Simulation summary

Au5CuLa6 (Immm) / DFT-r2SCAN / states at the Fermi level per eV per atom of its element (La 5d): 1.06 / states at the Fermi level per eV per atom of its element (La 4f): 0.14 / states at the Fermi level per eV per atom of its element (Cu 3d): 0.11 / states at the Fermi level per eV per atom of its element (Au 5d): 0.10
CoHfNbSi2 (C2/m) / DFT-r2SCAN / states at the Fermi level per eV per atom of its element (Hf 5d): 0.52 / states at the Fermi level per eV per atom of its element (Nb 4d): 0.88 / states at the Fermi level per eV per atom of its element (Co 3d): 0.65 / states at the Fermi level per eV per atom of its element (Si 3p): 0.089